First-principles data

We ran PBEsol on a foreign Mo atom on the (0001) crystal face of ruthenium (Ru) [P63/mmc] (unreconstructed, with the A step (close-packed, with a square microfacet), on the vicinal (01-19) surface with terraces 10.5 Å wide on average, between A and B steps in turn, one Mo per 8.1 Å of step, with Mo attached to the step as an adatom) (remark: converged only to about 0.04 eV) and found that its ΔΦ relative to the clean surface is -0.11 eV.

We ran PBEsol on a foreign Ag atom on the (111) crystal face of nickel (Ni) [Fm-3m] (unreconstructed, with the B step (close-packed, with a triangular microfacet), on the vicinal (332) surface with terraces 11.3 Å wide, one Ag per 7.3 Å of step, with Ag in place of a step-edge Ni atom) (remark: converged only to about 0.04 eV) and found that its ΔΦ relative to the clean surface is -0.07 eV.